Computed values

When HgF2 (space group P42/mnm) is calculated with DFT-PBE, the crystallographic density D$_{x}$ is 7.16 g/cm^3, the formation energy with respect to competing phases is -492 meV/atom and the E$_{coh}$ is 2.24 eV atom⁻¹. As measured, HgF2 (Fm-3m) has a cohesive energy of 2.25 eV per atom (heats of formation).

When strontium subnitride (space group #166) is calculated with DFT-r2SCAN, the average volume per atom is 29.8 Å³ per atom.

When Au$_{2}$CdIn$_{2}$ (space group #194) is calculated with r2SCAN, from the optical spectrum, the intraband plasma frequency is 7.20 eV.

We ran DFT-PBEsol on BaPd$_{3}$Zn$_{2}$ (space group #191) and found that its electrical resistivity of a square nanowire 8 nm wide at 300 K is 9.6 micro-ohm cm.

When HgTl$_{3}$Bi (space group #107) is calculated with r2SCAN+rVV10, the theoretical band gap E$_{g}$ is 0.00 eV.

When Tl$_{3}$IBr$_{2}$ (space group #63) is calculated with r2SCAN+rVV10, averaged at 300 K, the mean hole effective mass m$_{h}$* is 0.53 m₀.

We ran linear response in PBEsol on NbBeSi (space group #194) and found that its electron-phonon coupling parameter λ$_{el}$-ph is 0.40.

When Hf$_{7}$O$_{10}$F$_{8}$ (space group #7) is calculated with DFT-HSE06, the average volume per atom is 12.9 Å³ per atom.

We ran DFT-r2SCAN on Ga4Sb2O9 (space group P-3c1) and found that its formation energy is -1.82 eV atom⁻¹.

When LiMnN$_{2}$ (space group #194) is calculated with DFT-HSE06, the theoretical smallest direct band-gap energy E$_{g}$,dir is 1.13 eV.

We ran r2SCAN+rVV10 on RbZn$_{2}$Cl$_{5}$ (space group #157) and found that its d$_{h}$ is 13.4 pC/N, its minimum principal strain per unit electric field along the polar axis is -1.9 pC/N, its highest piezoelectric charge constant in shear is 16.4 pC/N and its highest piezoelectric coupling k² for thickness-shear vibration is 4.6 %.

We ran DFT-PBEsol on Ra$_{3}$Pt$_{2}$ (space group #166) and found that its logarithmic average phonon frequency ω$_{log}$ is 5.1 meV and its λ × mean-squared phonon energy is 7 meV².

When LiFeIr$_{2}$ (space group #123) is calculated with DFT-r2SCAN, the theoretical band gap E$_{g}$ is 0.00 eV.

We ran DFT-r2SCAN on ThIrSn (space group P4/nmm) and found that its max. atomic moment is 0.47 μB, its μ$_{0M}$ is 0.14 T, its abs((N_↑ − N_↓)/(N_↑ + N_↓)) at E$_{F}$ is 20 % and its energy gain of the FM state over the most stable alternative spin configuration is 15 meV per magnetic atom.

We ran DFT-r2SCAN on Be$_{2}$SbI (space group #122) and found that its ion-clamped dielectric constant (r²SCAN) is 7.13.

When Li$_{2}$ThN$_{2}$ (space group #147) is calculated with r2SCAN+rVV10, the net magnetization is 0.00 μB per atom.

When rock-salt lanthanum monosulfide is calculated with phonons alone in r2SCAN, at 300 K, the electron mean free path λ at 300 K (r2SCAN) is 6.9 nm.

We ran r2SCAN with independent particles and G0W0's gap, at long wavelengths on AlIO<sub>3</sub>Ti (space group R-3) and found that its zero-frequency birefringence at the independent-particle level is 0.097 and its independent-particle refractive index in the long-wavelength limit is 1.81.

We ran DFT-HSE06 on I-copper tungsten sulfide and found that its theoretical smallest direct band-gap energy E$_{g}$,dir is 2.71 eV.

When MgBeTe$_{2}$ (space group #122) is calculated with DFT-HSE06, the theoretical band gap E$_{g}$ is 2.86 eV.

When MgZn$_{2}$As$_{2}$ (space group #164) is calculated with DFT-HSE06, the net magnetization is 0.00 μB per atom.

We ran a sum over the Fermi surface (r2SCAN on LDA's structure, without spin-orbit coupling) on LuTaCN (space group #129) and found that its average plasma frequency is 4.78 eV, its smallest principal plasma frequency is 1.97 eV, its intraband plasma frequency maximised over crystal directions is 5.69 eV, its root-mean-square band velocity at E$_{F}$ is 6.60 10⁵ m/s, its ρλ is 15.3 10⁻¹⁶ Ω m² and its resistivity–mean free path product along the most favorable axis is 11.2 10⁻¹⁶ Ω m².

We ran DFT-HSE06 on Sr2ScTaO6 (space group P21/c) and found that its theoretical smallest direct band-gap energy E$_{g}$,dir is 5.16 eV.

When LaSn$_{2}$ (space group #65) is calculated with phonons alone in r2SCAN, at 300 K, the electron mean free path λ at 300 K (r2SCAN) is 5.5 nm.